Calculated properties

1. IrAlCu<sub>2</sub>Ni<sub>2</sub>Mo<sub>2</sub> in #47, 2:2 superlattice: DFT-PBEsol density 10.60 g/cm³, mean distance to the nearest neighbour 2.604 Å, lattice constant a 3.651 Å, lattice constant b 3.714 Å, lattice constant c 15.16 Å, mean distance from Al to its 12 nearest neighbours 2.638 Å
2. TiTaZr<sub>2</sub>Si<sub>4</sub> in #6, 2:2 superlattice: DFT-PBEsol density 6.792 g/cm³, mean distance to the nearest neighbour 2.529 Å, lattice constant a 6.692 Å, lattice constant b 3.722 Å, lattice constant c 10.28 Å, β of the conventional cell 90.02 °
3. BiLaCa in #139, 1:1 superlattice: DFT-PBEsol density 6.627 g/cm³, mean distance to the nearest neighbour 3.302 Å, lattice constant a 4.720 Å, lattice constant c 17.45 Å, mean distance from La to its 5 nearest neighbours 3.399 Å, mean distance from Ca to its 5 nearest neighbours 3.322 Å
4. BaSrO4 in C2/m, 2 + 2 superlattice: DFT-PBEsol density 4.182 g/cm³, mean distance to the nearest neighbour 1.841 Å, lattice constant a 8.145 Å, lattice constant b 5.581 Å, lattice constant c 10.09 Å, β of the conventional cell 90.02 °
5. Bi<sub>3</sub>Sn<sub>3</sub>Th<sub>2</sub> in #166, 1:1 superlattice: DFT-r2SCAN density 10.51 g/cm³, mean distance to the nearest neighbour 3.428 Å, lattice constant a 6.856 Å, lattice constant c 16.85 Å, mean distance from Sn to its 12 nearest neighbours 3.432 Å, mean distance from Bi to its 12 nearest neighbours 3.432 Å
6. FeW in P4/nmm, 2 + 2 superlattice: DFT-PBEsol (remark: not the ground state) density 14.98 g/cm³, mean distance to the nearest neighbour 2.531 Å, lattice constant a 3.041 Å, lattice constant c 5.745 Å, mean distance from W to its 8 nearest neighbours 2.632 Å, mean distance from Fe to its 8 nearest neighbours 2.542 Å
7. ZrHfCN in #187, 2:2 superlattice: DFT-PBE density 9.891 g/cm³, mean distance to the nearest neighbour 2.289 Å, lattice constant a 3.223 Å, lattice constant c 11.04 Å, mean distance from N to its 6 nearest neighbours 2.330 Å, mean distance from C to its 6 nearest neighbours 2.304 Å
8. ordered TiSe<sub>0.5</sub>S<sub>0.5</sub> in #14, 2:2 superlattice: DFT-PBEsol density 5.468 g/cm³, mean distance to the nearest neighbour 2.441 Å, lattice constant a 6.700 Å, lattice constant b 5.926 Å, lattice constant c 6.326 Å, β of the conventional cell 90.06 °
9. Ga<sub>2</sub>AlP<sub>3</sub> in #156: DFT-PBEsol density 3.550 g/cm³, mean distance to the nearest neighbour 2.357 Å, lattice constant a 3.853 Å, lattice constant c 9.436 Å, mean distance from Al to its 4 nearest neighbours 2.362 Å
10. AgNaO in #123, 2:2 superlattice: DFT-PBEsol density 5.578 g/cm³, mean distance to the nearest neighbour 2.388 Å, lattice constant a 3.924 Å, lattice constant c 11.36 Å, mean distance from Na to its 4 nearest neighbours 2.371 Å, mean distance from Ag to its 4 nearest neighbours 2.476 Å
11. ordered PbHf<sub>0.5</sub>Ti<sub>0.5</sub>N<sub>2</sub> in #8, 1:1 superlattice: DFT-PBEsol density 8.707 g/cm³, mean distance to the nearest neighbour 2.032 Å, lattice constant a 9.749 Å, lattice constant b 6.022 Å, lattice constant c 5.406 Å, β of the conventional cell 123.1 °
12. SnTaBa<sub>2</sub>O<sub>6</sub> in #123, 1:1 superlattice: DFT-PBEsol density 7.740 g/cm³, mean distance to the nearest neighbour 2.203 Å, lattice constant a 4.138 Å, lattice constant c 8.399 Å, mean distance from Sn to its 6 nearest neighbours 2.129 Å, mean distance from Ta to its 6 nearest neighbours 2.029 Å
13. AgLi in #164, 3:3 superlattice: DFT-PBEsol density 5.616 g/cm³, mean distance to the nearest neighbour 2.777 Å, lattice constant a 2.887 Å, lattice constant c 14.11 Å, mean distance from Li to its 12 nearest neighbours 2.916 Å, mean distance from Ag to its 12 nearest neighbours 2.855 Å; vs experimental value: AgLi (CsCl type, Pm-3m): density 5.99 g/cm³
14. GaBIn<sub>2</sub>P<sub>4</sub> in #115, 3:3 superlattice: DFT-PBE density 4.332 g/cm³, mean distance to the nearest neighbour 2.327 Å, lattice constant a 3.820 Å, lattice constant c 34.21 Å, mean distance from Ga to its 4 nearest neighbours 2.359 Å, mean distance from B to its 4 nearest neighbours 2.166 Å
15. ordered CoCuAl<sub>0.5</sub>In<sub>0.5</sub> in #156, 2:2 superlattice: DFT-PBE density 7.641 g/cm³, mean distance to the nearest neighbour 2.547 Å, lattice constant a 2.793 Å, lattice constant c 24.87 Å, mean distance from Al to its 12 nearest neighbours 2.668 Å, mean distance from In to its 12 nearest neighbours 2.798 Å
16. HfZrTi2Si2Ge2 in Pm, 2 + 2 superlattice: DFT-r2SCAN density 7.082 g/cm³, mean distance to the nearest neighbour 2.576 Å, lattice constant a 6.812 Å, lattice constant b 3.758 Å, lattice constant c 10.39 Å, β of the conventional cell 90.25 °
17. IrNiCu2 in P3m1: DFT-PBE density 12.38 g/cm³, mean distance to the nearest neighbour 2.559 Å, lattice constant a 2.638 Å, lattice constant c 8.413 Å, mean distance from Ir to its 12 nearest neighbours 2.638 Å
18. Al4SbAsBi2 in P-4m2, 3 + 3 superlattice: DFT-PBEsol density 5.204 g/cm³, mean distance to the nearest neighbour 2.630 Å, lattice constant a 4.348 Å, lattice constant c 36.59 Å, mean distance from Sb to its 4 nearest neighbours 2.668 Å, mean distance from As to its 4 nearest neighbours 2.539 Å
19. Al<sub>2</sub>In<sub>4</sub>PNSb<sub>4</sub> in #115, 1:1 superlattice: DFT-PBEsol density 5.307 g/cm³, mean distance to the nearest neighbour 2.537 Å, lattice constant a 4.261 Å, lattice constant c 18.02 Å, mean distance from N to its 4 nearest neighbours 2.319 Å, mean distance from P to its 4 nearest neighbours 2.568 Å
20. ordered CdTe<sub>0.25</sub>S<sub>0.25</sub>Se<sub>0.5</sub> in #156, 1:1 superlattice: DFT-r2SCAN density 5.397 g/cm³, mean distance to the nearest neighbour 2.640 Å, lattice constant a 4.371 Å, lattice constant c 14.27 Å, mean distance from S to its 4 nearest neighbours 2.600 Å, mean distance from Te to its 4 nearest neighbours 2.788 Å
21. HfTiSi2 in P21/c, 2 + 2 superlattice: DFT-r2SCAN density 7.378 g/cm³, mean distance to the nearest neighbour 2.510 Å, lattice constant a 7.387 Å, lattice constant b 5.124 Å, lattice constant c 6.719 Å, β of the conventional cell 90.05 °
22. HCdOBr in #186: DFT-PBEsol density 5.433 g/cm³, mean distance to the nearest neighbour 1.754 Å, lattice constant a 3.733 Å, lattice constant c 10.60 Å, mean distance from Br to its 6 nearest neighbours 2.793 Å
23. ordered Si<sub>0.5</sub>Ge<sub>0.5</sub>C<sub>3</sub> in #115, 2:2 superlattice: DFT-PBE density 4.275 g/cm³, mean distance to the nearest neighbour 1.712 Å, lattice constant a 2.832 Å, lattice constant c 16.73 Å, mean distance from Ge to its 4 nearest neighbours 1.910 Å, mean distance from Si to its 4 nearest neighbours 1.840 Å
24. SnSi<sub>2</sub> in #141: DFT-PBEsol density 3.968 g/cm³, mean distance to the nearest neighbour 2.459 Å, lattice constant a 4.092 Å, lattice constant c 17.48 Å, mean distance from Sn to its 4 nearest neighbours 2.570 Å
25. SnGe3Te2Se2 in R3m, 2 + 2 superlattice: DFT-PBEsol density 6.185 g/cm³, mean distance to the nearest neighbour 2.803 Å, lattice constant a 4.111 Å, lattice constant c 41.27 Å, mean distance from Te to its 6 nearest neighbours 3.003 Å, mean distance from Se to its 6 nearest neighbours 2.874 Å
26. Nb<sub>2</sub>Zr<sub>2</sub>TaHfN<sub>6</sub> in #156, 1:1 superlattice: DFT-PBE density 9.880 g/cm³, mean distance to the nearest neighbour 2.229 Å, lattice constant a 3.177 Å, lattice constant c 15.61 Å, mean distance from Hf to its 6 nearest neighbours 2.242 Å, mean distance from Ta to its 6 nearest neighbours 2.204 Å
27. ordered AlAs<sub>0.5</sub>P<sub>0.5</sub> in #156, 2:2 superlattice: DFT-PBEsol density 3.057 g/cm³, mean distance to the nearest neighbour 2.402 Å, lattice constant a 3.937 Å, lattice constant c 12.93 Å, mean distance from P to its 4 nearest neighbours 2.392 Å, mean distance from As to its 4 nearest neighbours 2.440 Å
28. Zn<sub>2</sub>La in #191: DFT-r2SCAN density 6.527 g/cm³, mean distance to the nearest neighbour 2.849 Å, lattice constant a 4.589 Å, lattice constant c 3.762 Å, mean distance from La to its 14 nearest neighbours 3.323 Å
29. ordered Mg<sub>0.5</sub>Zn<sub>0.5</sub>O in #156, 3:3 superlattice: DFT-PBE density 4.112 g/cm³, mean distance to the nearest neighbour 1.996 Å, lattice constant a 3.297 Å, lattice constant c 15.66 Å, mean distance from Zn to its 4 nearest neighbours 2.007 Å, mean distance from Mg to its 4 nearest neighbours 1.992 Å
30. YAgF<sub>4</sub> in #166: DFT-PBEsol density 5.258 g/cm³, mean distance to the nearest neighbour 2.265 Å, lattice constant a 3.914 Å, lattice constant c 19.48 Å, mean distance from Ag to its 6 nearest neighbours 2.511 Å
31. ordered HfCo<sub>2</sub>Si<sub>0.5</sub>Ge<sub>0.5</sub> in #123, 1:1 superlattice: DFT-PBEsol density 11.22 g/cm³, mean distance to the nearest neighbour 2.489 Å, lattice constant a 2.824 Å, lattice constant c 12.87 Å, mean distance from Si to its 8 nearest neighbours 2.383 Å, mean distance from Ge to its 8 nearest neighbours 2.427 Å
32. NiCoHf in #115, 2:2 superlattice: DFT-PBE density 12.00 g/cm³, mean distance to the nearest neighbour 2.560 Å, lattice constant a 4.870 Å, lattice constant c 6.910 Å, mean distance from Ni to its 6 nearest neighbours 2.444 Å, mean distance from Co to its 6 nearest neighbours 2.431 Å